DFT results

| formula | space group | functional | mixing enthalpy with respect to F4̄3m TaPtAl and F4̄3m TaPtIn [meV atom⁻¹] |
|---|---|---|---|
| ordered TaPtAl₀.₇₅In₀.₂₅ | P4̄3m, #215 | r²SCAN+SOC | 4.487 |